Calculations on Li2W2O7 (Imm2) with PBE yield a net moment of 0.00 μB/atom.
Calculations on cesium iron telluride (Cs7Fe4Te8) (R3m, no. 160) with r2SCAN+rVV10 yield a calculated least direct gap of 0.83 eV.